VBe4AgO7 (space group #186); DFT-r2SCAN; magnetic moment: 0.00 μB/atom
ZnCo12Sc8Si3 (space group #164); DFT-r2SCAN; formation energy: -0.46 eV/atom
ZrGe (space group Cmcm), dilute Cu solute; DFT-r2SCAN; heat of solution of Cu: 0.04 eV; heat of solution of Cu at saturation: 0.23 eV; change of volume by one atom of Cu: -1.8 Å³; excess of the heat at saturation over that from the element: 0.19 eV
Al12K3O4N10 (space group #111); r2SCAN+rVV10; volume: 15.3 Å³/atom